DFT results

B2 CoGa, -1% uniaxial strain along [001] by DFT (r2SCAN) → strain energy per atom 0.581 meV atom⁻¹, uniaxial stress σ (positive in tension) -1.560 GPa
Si3CGe2 (I-4m2), -3.6% uniaxial strain along [110] by HSEsol → strain energy per atom 10.29 meV atom⁻¹, uniaxial stress σ (positive in tension) -5.287 GPa
TeSe3O8 (Ama2), -3% uniaxial strain along [010], other dimensions held by SCAN+rVV10 → strain energy per atom 2.594 meV atom⁻¹, uniaxial stress σ (positive in tension) -1.517 GPa
stannous oxide (SnO) (Pmn21), -1% biaxial strain in the (001) plane by rVV10 → strain energy per atom 0.623 meV atom⁻¹, direction-averaged in-plane stress σ_ip (positive for tension) -0.506 GPa
NiAs-type MgTe (P63/mmc), +1.5% shear strain between [1-100] and [11-20] by BEEF-vdW → strain energy per atom 0.388 meV atom⁻¹, shear component of the stress tensor 0.306 GPa
Sr2Mg3O5 (strontium magnesium oxide) (Immm), +1.6% uniaxial strain along [001], other dimensions held by rVV10 → strain energy per atom 2.005 meV atom⁻¹, uniaxial stress σ (positive in tension) 3.335 GPa
Al6PAs2Sb3 (P3m1), +1.5% biaxial strain in the (0001) plane by PET-OMat-S (machine-learned potential) → strain energy per atom 4.623 meV atom⁻¹, direction-averaged in-plane stress σ_ip (positive for tension) 1.833 GPa
Au3Cu intermetallic (Pm-3m), +1% biaxial strain in the (110) plane by mBEEF → strain energy per atom 0.676 meV atom⁻¹, direction-averaged in-plane stress σ_ip (positive for tension) 1.709 GPa